Simulation summary

Calculations on a C atom (in C3H9Al; bonded to 3 H and Al; C-Al 2.03 Å) of the adsorbed product of the step O-SiMe3* + Al2Me6 → O-Al2Me5* + SiMe4 (earlier: SiMe3(NMe2) binds at O-H and loses NMe2 as HNMe2) on SiO2(101) (α-cristobalite, single SiOH: 4.9 nm⁻²) (adsorbed at a surface density of 0.61 × 10¹⁴ per cm²) with r2SCAN ΔSCF on r2SCAN+rVV10 geometries (remark: its lab check passed, but had no case like this; the product may have lower forms) yield a core-level C 1s binding energy (from the vacuum level of the adsorbate-free surface, calibrated to one measured line) of 289.72 eV.
Calculations on a C atom (bonded to 3 H and Si; C-Si 1.89 Å) of intact adsorbed SiHMe3 on bare Ru(0001) (coverage 0.99 per nm²) with RPBE ΔSCF on r2SCAN+rVV10 geometries (remark: its lab check passed, but had no case like this; at best metastable, as a reacted form is lower) yield a core-level C 1s binding energy (from the Fermi level, calibrated to one measured line) of 283.52 eV.